Calculated properties

compound	symmetry	case	functional	result
Bi$_6$MoO$_9$Cl$_6$	P2$_1$/m, #11	-	r2SCAN+D4	ρ$_{calc}$ 7.26 g/cm^3; energy relative to competing phases 10 meV/atom
Si$_2$AsH$_4$	R-3, #148	neutral vacant silicon site, Si-rich	r2SCANh	energy of formation 0.2 eV
V$_{42}$Ga$_{13}$BC$_{14}$	Amm2, #38	treated as non-magnetic	r²SCAN	V/N 12 Å^3/atom
Sr$_2$MgTeO$_6$	R-3, #148	-	r²SCAN	V/N 12 Å^3/atom